Calculated properties

We ran PBEsol on a neutral missing barium atom in SnAgBa (P4/nmm, No. 129) (24-atom cell, from the pure elements) and found that its defect formation energy is 2.7 eV.
When a neutral Nb vacancy (next to 4 Ir and 8 Ru) in Nb3Ru7Ir2 (P-4m2) (48-atom cell, from the pure elements) is calculated with HSE06 (remark: doubtful: it includes the strain energy of another functional's geometry), the defect formation energy is 5.7 eV.
When a neutral missing iodine atom in CaSrNI (P63mc, No. 186) (32-atom cell, from the pure elements) is calculated with revTPSS (remark: doubtful: it includes the strain energy of another functional's geometry), the defect formation energy is 3.4 eV.
When a neutral missing chromium atom (site 2 of 4) in AlCr8Zr3 (P3m1, No. 156) (36-atom cell, from the pure elements) is calculated with r2SCAN, the defect formation energy is 1.7 eV.
When a neutral hafnium-on-potassium antisite defect in HfK2PoO6 (Fm-3m, No. 225) (30-atom cell, from the pure elements) is calculated with AM05 (remark: doubtful: it includes the strain energy of another functional's geometry), the defect formation energy is -2.7 eV.
When a neutral copper-on-tin antisite defect (site 1 of 2) in Sn2NiCu3Ag2 (Pmm2, No. 25) (32-atom cell, from the pure elements) is calculated with HSE06 (remark: doubtful: it includes the strain energy of another functional's geometry), the defect formation energy is 0.6 eV.
We ran BEEF-vdW on a neutral Ti vacancy in LaTi2Ir2 (I4/mmm) (25-atom cell, from the pure elements) (remark: doubtful: it includes the strain energy of another functional's geometry) and found that its defect formation energy is 2.6 eV.
We ran HSE06 on a neutral aluminum-on-magnesium antisite defect in AlRh2Mg (P4/mmm, No. 123) (32-atom cell, from the pure elements) (remark: doubtful: it includes the strain energy of another functional's geometry) and found that its defect formation energy is -1.6 eV.
We ran optB88-vdW on neutral lithium in an interstitial position in ordered In0.25Ga0.625Al0.125P (P3m1, No. 156) (48-atom cell, from the pure elements) (remark: doubtful: it includes the strain energy of another functional's geometry) and found that its defect formation energy is 0.6 eV.
When a neutral missing carbon atom (next to 6 Ti) in MoVTi6C4 (R3m, No. 160) (24-atom cell, from the pure elements) is calculated with PET-OMat-S (machine-learned potential), the defect formation energy is 2.3 eV.
When a neutral palladium-on-germanium antisite defect (4-fold site) in AuPd4Ba2Ge3 (P-4m2, No. 115) (30-atom cell, from the pure elements) is calculated with PET-OMAD-S (machine-learned potential), the defect formation energy is 0.3 eV.
When a neutral missing cesium atom in ZnCs2S2 (Ibam, No. 72) (30-atom cell, from the pure elements) is calculated with HSE06 (remark: doubtful: it includes the strain energy of another functional's geometry), the defect formation energy is 3.0 eV.
We ran MACE-MPA-0 (machine-learned potential) on a neutral indium-on-gold antisite defect (8-fold site) in In2Zn2Au4Ca3 (P-3m1, No. 164) (33-atom cell, from the pure elements) and found that its defect formation energy is 1.0 eV.
We ran r²SCAN+rVV10 on a neutral I-on-Na antisite (site 1 of 2) in RbNa4I5 (C2/m) (30-atom cell, from the pure elements) (remark: doubtful: it includes the strain energy of another functional's geometry) and found that its defect formation energy is 3.0 eV.
When a neutral aluminum-on-platinum antisite defect in Al2NiPt (I-4m2, No. 119) (36-atom cell, from the pure elements) is calculated with PET-OMat-S (machine-learned potential), the defect formation energy is 1.6 eV.
When a neutral missing indium atom (site 1 of 4) in ordered In0.5Ga0.375Al0.125As (Pm, No. 6) (32-atom cell, from the pure elements) is calculated with PBEsol (remark: doubtful), the defect formation energy is 3.0 eV.